Simulation summary

transition-state theory on rev-vdW-DF2//r2SCAN+rVV10 run on Si0.5Ge0.5(100)-2×1 surface with one hydrogen atom bonded to each end of every dimer, tetrakis(ethylmethylamido)hafnium adsorbed, in-plane cell area 1.22 nm² (remark: not checked against measurements; crowded by its periodic images; one random arrangement of the alloy) finished: Arrhenius Ea for molecular desorption at 250 °C = 0.69 eV, 150 °C rate constant for desorption as the intact molecule, as log10(k/s⁻¹) = 11.2, 250 °C rate constant for desorption as the intact molecule, as log10(k/s⁻¹) = 12.8
r2SCAN+rVV10 run on bare Co(0001) surface, reaction Ru(EtCp)2 → C14H17Ru* + H* (by C-H scission; Ru(EtCp)2 = bis(ethylcyclopentadienyl)ruthenium) at a full inhibitor layer of trimethoxy(propyl)silane (bound by Si(nPr)(OMe)3 → SiC6H15O3* + ½ H2; 1.4 per nm²), less one molecule per cell,, in-plane cell area 1.47 nm² (remark: not checked against measurements) finished: energy change of reaction from isolated reactants to adsorbed products = -0.86 eV
ωB97M-V//r2SCAN+rVV10 run on amorphous HfO2 with 6.7 OH per nm², reaction Hf(NMe2)4 → HfC8H24N4(H)* (in which the surface's O-H bond parts, with what it took from the surface in brackets; Hf(NMe2)4 = tetrakis(dimethylamido)hafnium) at a full inhibitor layer of (3-aminopropyl)triethoxysilane (bound by APTES + H* → SiC7H18NO2* + C2H6O; 1.7 per nm²), less one molecule per cell,, 1.19 nm² cell (remark: not checked against measurements; from a constrained structure, not a true saddle; one patch of a glass that a learned potential made; the reference layer relaxed to a lower form) finished: ΔETS (vs. separated reactants) = -1.19 eV, activation barrier from the adsorbed state = 0.39 eV
rev-vdW-DF2//r2SCAN+rVV10 run on bare TiN(100) surface, reaction [C6H6N]* + Co(CO)3(NO) → [C6H6N]Co(CO)2(NO)* + CO at a full inhibitor layer of aniline (bound by aniline → C6H6N* + ½ H2; 4.5 per nm²), in-plane cell area 1.78 nm² (remark: not checked against measurements) finished: energy change of reaction from isolated reactants to adsorbed products = 2.38 eV, reaction energy between isolated reactants and isolated products = 2.39 eV
transition-state theory on r2SCAN+rVV10 run on bare Mo(110) surface, MoO2Cl2 adsorbed on a full inhibitor layer of iodoethane (bound by EtI → C2H5* + I*; 2.6 per nm²), 1.54 nm² periodic slab, gas held at 10 Pa (remark: not checked against measurements; the inhibitors move aside, over an unknown barrier; with estimated vibrations) finished: log10 of the equilibrium site occupancy (fraction of sites) by the intact molecule at 400 °C, neglecting reactions = 0.0
r2SCAN+rVV10 run on amorphous MoO3, OH coverage 4.1 nm⁻² (native MoOx model), tetrakis(dimethylamido)hafnium adsorbed on a full inhibitor layer of 3-hexyne (bound by hexyne + H* → C6H11*; 2.7 per nm²), in-plane cell area 1.46 nm² (remark: one patch of a glass that a learned potential made) finished: d_min(H_molecule–H_inhibitor) = 2.28 Å, vertical position of the precursor's Hf atom relative to the topmost non-hydrogen atom of the unperturbed layer, positive above = 1.4 Å, net Bader charge of the adsorbed molecule = 0.02 e
r2SCAN+rVV10 run on a-Al2O3 with an OH site density of 7.2 sites/nm², reaction C8H17S* + H2 → OctSH + H* at a full inhibitor layer of 1-octanethiol (bound by OctSH + OH* → C8H17S* + H2O; 4.5 per nm²), in-plane cell area 1.11 nm² (remark: this method missed its lab check on layers' densities and losses; one patch of a glass that a learned potential made; the slab has a lower form) finished: activation barrier from the adsorbed state = 1.46 eV, ΔETS (vs. separated reactants) = 1.40 eV, energy change of reaction from isolated reactants to adsorbed products = 0.76 eV, reaction energy between isolated reactants and isolated products = 1.76 eV, product desorption energy = 0.99 eV
transition-state theory on r2SCAN+rVV10 run on W(110)-(2×1)-O (0.5 ML, threefold hollow sites), reaction RuCp2 → C10H9Ru* + H* (by C-H scission, on the surface's metal atoms; RuCp2 = bis(cyclopentadienyl)ruthenium), 1.13 nm² periodic slab, gas held at 10 Pa (remark: this method missed its lab check on sticking probabilities) finished: Arrhenius activation energy referenced to the adsorbed state at 250 °C = 0.51 eV, log10(ν / s⁻¹) of the reaction out of the adsorbed state at 250 °C = 12.1, log10 of the rate constant from the adsorbed state in s⁻¹ at 250 °C = 7.2, log10 of the reverse rate constant in s⁻¹ at 250 °C = 3.7, log10 of the fraction of impinging molecules that react at 250 °C = -2.3
r2SCAN+rVV10 run on amorphous SiO2 with 4.1 OH per nm², carrying the product of O-H* + CoCp2 → O-Co(C5H5)* + CpH, H2 adsorbed, 1.45 nm² cell (remark: one patch of a glass that a learned potential made; the precursor's own reaction is doubtful; the slab has a lower form) finished: change in the cell's dipole moment on adsorption (positive if its positive end points outward) = 0.00 e Å, adsorption-energy ZPE correction = 0.17 eV, harmonic adsorption entropy at 250 °C and 1 bar = -129 J/(mol K)
HSE06-D3(BJ)//r2SCAN+rVV10 run on amorphous Si3N4 surface with 4.3 NH2 nm⁻² and 4.3 NH nm⁻², reaction N-H* + Ir(acac)3 → N-Ir(acac)2* + Hacac (Ir(acac)3 = tris(acetylacetonato)iridium), in-plane cell area 2.33 nm² (remark: not checked against measurements; its edge-sharing tetrahedra may be unusually reactive; one patch of a glass that a learned potential made; the slab has a lower form) finished: energy change of reaction from isolated reactants to adsorbed products = -0.38 eV, reaction energy between isolated reactants and isolated products = 0.95 eV, product desorption energy = 1.34 eV
transition-state theory on rev-vdW-DF2//r2SCAN+rVV10 run on bare Cu(111) surface, reaction Ta(NMe2)5 → Ta(NMe2)4* + NMe2* (Ta(NMe2)5 = pentakis(dimethylamido)tantalum) at a full inhibitor layer of aniline (bound by aniline → C6H6N* + ½ H2; 5.4 per nm²), 1.48 nm² periodic slab, gas held at 10 Pa (remark: not checked against measurements; a higher saddle may lie on the way; a product has no bond to the surface, and might desorb; a surface atom is drawn up, over an unknown barrier; an unconfirmed saddle; the product can fall back, so it assumes a further step that takes 1 s; with estimated vibrations) finished: log10 of net reaction events per site per second at 150 °C, disregarding competing reactions = -35.3, log10 of net reaction events per site per second at 250 °C, disregarding competing reactions = -31.4, log10 of net reaction events per site per second at 350 °C, disregarding competing reactions = -28.8
transition-state theory on optB88-vdW//r2SCAN+rVV10 run on native cobalt oxide, modelled as wurtzite CoO(0001) with 5.7 bridging OH/nm², reaction C3H9OSi* + H2O → C3H10OSi + OH* at a full inhibitor layer of (dimethylamino)trimethylsilane (bound by SiMe3(NMe2) + H* → SiC3H9* + C2H7N; 2.8 per nm²), 1.40 nm² periodic slab, gas held at 10 Pa (remark: r2SCAN+rVV10 missed its lab check on layers' densities and losses; a higher saddle may lie on the way; includes a rearrangement of the surface; the saddle may be that of another motion; the top comes before the co-reactant splits; this method nearly closes the oxide's gap) finished: Arrhenius activation energy referenced to the adsorbed state at 250 °C = 0.77 eV, log10 of the rate constant from the adsorbed state in s⁻¹ at 250 °C = 5.4
r2SCAN+rVV10 run on hydroxylated rutile SnO2(110), with 4.7 terminal OH and 4.7 bridging OH per nm², reaction O-H* + HfCl4 → O-HfCl3* + HCl at a full inhibitor layer of (dimethylamino)trimethylsilane (bound by SiMe3(NMe2) + H* → SiC3H9* + C2H7N; 2.3 per nm²), less one molecule per cell,, in-plane cell area 1.29 nm² (remark: an unconfirmed saddle; sensitive to the slab's thickness) finished: q_Bader of the reacting O atom at the transition state = -1.29 e, q_Bader of the reacting H atom at the transition state = 0.59 e, q_Bader of the reacting Hf atom at the transition state = 2.55 e, q_Bader of the reacting Cl atom at the transition state = -0.70 e
transition-state theory on r2SCAN+rVV10 run on germanium (100) surface, 2×1 dimer reconstruction, with one hydrogen atom on each dimer atom, reaction Ge-H* + MoF6 → Ge-F* + MoHF5, 1.28 nm² periodic slab, gas held at 10 Pa (remark: this method missed its lab check on sticking probabilities; a higher saddle may lie on the way; an electron probably moves on adsorption; the path was followed in a higher electronic state) finished: log10 of net reaction events per site per second at 150 °C, disregarding competing reactions = -5.8, log10 of net reaction events per site per second at 250 °C, disregarding competing reactions = -3.9, log10 of net reaction events per site per second at 350 °C, disregarding competing reactions = -2.9, log10 of net reaction events per site per second at 450 °C, disregarding competing reactions = -2.4
r2SCAN+rVV10 run on distorted bare cubic TaN(100) surface, reaction [C2H5O]* + HfCl4 → Cl* + [C2H5O]HfCl3 at a full inhibitor layer of ethanol (bound by EtOH → C2H5O* + ½ H2; 7.8 per nm²), less one molecule per cell,, in-plane cell area 1.54 nm² (remark: not checked against measurements; a higher saddle may lie on the way; an unconfirmed saddle; its electronic state is in doubt; the ideal slab's distortion is peculiar to this cell) finished: activation barrier from the adsorbed state = 2.46 eV
r2SCAN+rVV10 run on (2×1)-reconstructed Si(100) with each dimer capped by one OH and one H (OH groups all on the same side of the row), tricarbonyl(trimethylenemethane)ruthenium adsorbed on a full inhibitor layer of (dimethylamino)trimethylsilane (bound by SiMe3(NMe2) + H* → SiC3H9* + C2H7N; 3.4 per nm²), in-plane cell area 1.18 nm² finished: nearest-neighbour distance from the molecule's O to inhibitor H = 2.54 Å, vertical position of the precursor's Ru atom relative to the topmost non-hydrogen atom of the unperturbed layer, positive above = 3.0 Å